DFT results

O-precovered Ru(0001) (9.8 O per nm²) with adsorbed CH3CH2O, in-plane cell area 1.02 nm² by RPBE//rev-vdW-DF2 (remark: the same calculation in rev-vdW-DF2 missed its lab check on clean surfaces) → formation energy relative to CH4(g), H2O(g) and H2(g) 2.32 eV, adsorption energy difference from the bare surface (positive if weaker) 0.48 eV
Au adatom on bare GaAs(110) by transition-state theory on r2SCAN+rVV10 (remark: this method missed its lab check on barriers) → per-path rate constant for hopping in the direction with the second-lowest barrier at 25 °C 1.3e-05 s⁻¹, per-path rate constant for hopping in the direction with the second-lowest barrier at 100 °C 0.035 s⁻¹, per-path rate constant for hopping in the direction with the second-lowest barrier at 250 °C 280 s⁻¹, per-path rate constant for hopping in the direction with the second-lowest barrier at 400 °C 41000 s⁻¹
reaction Si2Cl6* → 2 SiCl3* on Si-terminated CoSi2(111) precovered with 1.3 iPr-amd per nm², 1.49 nm² cell, iPr-amd: N,N'-diisopropylacetamidinate by rev-vdW-DF2 (remark: this method missed its lab check on clean surfaces' barriers; only an estimate, as no saddle converged; the clean surface's cell may differ in width; the clean surface's value is doubtful; it binds differently on the clean surface) → coverage-induced shift of the transition-state energy from its clean-surface value, both relative to the gas phase 0.36 eV
m-phase HfO2(001) on an amorphous SiO2 layer, Si atom (bonded to 3 O at 1.60 to 1.63 Å and 1 Si at 2.37 Å; 1.3 Å from the defect's centre; 4.0 Å into the amorphous SiO2 from the interface) at an O vacancy (charge 0; 4.6 Å into the amorphous SiO2 from the interface) in a stack by r2SCAN ΔSCF on HSE06 geometries (remark: atoms' shifts narrowly missed their lab check; one small model of the interface; the frozen core made Si's shifts 12% too large in test molecules) → Si 2p chemical shift from the average binding energy in the bulk-like region of the amorphous SiO2 in the absence of the defect -1.25 eV
AlN (wurtzite), Ca content 16.7% and Ge content 16.7% of cation sites, fully relaxed, one Al32Ca8Ge8N48 SQS, uniform switching through the layered hexagonal (P6_3/mmc) structure by GGA-PBEsol (remark: the same calculation in r2SCAN+rVV10 missed its lab check; real films switch at far lower fields) → intrinsic coercive field from max. dE/dP along the path, forward switching 30.8 MV/cm, intrinsic coercive field from max. dE/dP along the path, backward switching 29.9 MV/cm
(0001)-oriented wurtzite Ga0.67Sc0.33N between shorted (110)-oriented tantalum electrodes, d = 8 cation planes, chain-ordered alloy (zigzag chains of the minority cation), bcc Ta with in-plane lattice fixed to the film's, single domain by LDA on r2SCAN+rVV10 geometries (remark: the same calculation in HSE06 missed its lab check; the electrode is strained by up to 6.4%; an interface reacted; rough, as the potential in the film isn't linear) → electron SBH at the interface on the tail side of the polarization vector 1.09 eV, electron barrier height for polarization directed toward the interface 0.97 eV, Φ_p (P pointing away from the interface) 1.95 eV, p-type Schottky barrier with polarisation pointing towards the interface 2.06 eV
Na/Ge(100)-p(2×2) (single adatom, clean surface with buckled dimers) by rev-vdW-DF2 (remark: the same calculation in r2SCAN+rVV10 missed its lab check on metal adatoms; it lies within the top layers, so is no ordinary adatom) → adatom adsorption energy E_ads (gas-phase atom as zero, negative if bound) -1.838 eV
amorphous ternary oxide containing indium and gallium in a mole ratio of 1 to 2, O atom (bonded to 1 In and 2 Ga; to 2 In and 2 Ga without the defect; 1.75 Å from the defect) at interstitial H (charge -1; as a hydroxyl; nearest metals Ga at 2.3 Å, Ga at 2.5 Å, Ga at 2.5 Å, Ga at 2.6 Å and In at 3.0 Å) by r²SCAN (remark: not checked against measurements; a learned potential made the glass; metals trap two of the electrons, and in HSE06 such forms are almost never as stable as charge +1; includes a lasting rearrangement of the glass; without the cell's charged background, about 0.2 eV higher per unit of positive charge; with the core hole its sign may differ) → initial-state O 1s core-level binding energy shift relative to the O average in the defect-free film 0.65 eV, O 1s binding energy shift in the initial-state approximation, relative to the same atom without the defect 0.55 eV
the intermediate in the aqueous cleavage of the Si-C bond of Si(OH)F2-CH2SiH3 (a cluster model of SiC or SiCO) by HF with H3O⁺, 3 further explicit waters, etchant at 1 mol/L, its parts already together, associative path; at this point: adduct by B3LYP-D4/C-PCM → internuclear distance of the scissile Si–C bond to the leaving group 1.860 Å
CH3 adsorbed on Si-terminated NiSi2(111) precovered with 5.2 CH2CHCH2 per nm², 1.15 nm² cell by rev-vdW-DF2 (remark: this method missed its lab check on clean surfaces; the surface itself rearranges; the layer has a lower arrangement that the search missed; the search may have missed a lower arrangement of the layer) → adsorbate binding energy (negative = attractive) -2.22 eV, adsorption energy difference from the bare surface (positive if weaker) 0.49 eV
a-Al2O3 with F (reconstructed), one impact of a neutral 5 eV H atom, 0° incidence (along the normal), aimed 0.1 Å from the top Al atom, passing an F 1.3 Å above the top at 0.84 Å and an Al at the top at 0.10 Å, slab temperature 0 K, at the time the force on the projectile peaks by PBEsol on r2SCAN geometries (remark: not checked against measurements; one trajectory, not a mean; a learned potential made the glass) → potential energy with respect to the substrate at rest and the projectile at infinite separation 2.21 eV
O-covered Mo(110) (0.50 ML, threefold sites, 2×1), C atom (bonded to H, 2 C and Ru; one of 6 alike) of intact adsorbed (benzene)(1,3-cyclohexadiene)ruthenium, θ = 0.89 nm⁻² by r2SCAN ΔSCF on r2SCAN+rVV10 geometries (remark: not checked against measurements; partly dissociated, with a bond stretched by over 18%; at best metastable, as a reacted form is lower) → core-level C 1s binding-energy shift (relative to C bonded to H, 2 C and Ru in gaseous Ru(C6H6)(chd), a weighted mean over 10 such atoms, after adding the adsorbate-free surface's work function) -0.37 eV, initial-state part of the C 1s shift (relative to C bonded to H, 2 C and Ru in gaseous Ru(C6H6)(chd), a weighted mean over 10 such atoms, after adding the adsorbate-free surface's work function) 1.55 eV, final-state (screening) part of the C 1s shift (relative to C bonded to H, 2 C and Ru in gaseous Ru(C6H6)(chd), a weighted mean over 10 such atoms, after adding the adsorbate-free surface's work function) -1.92 eV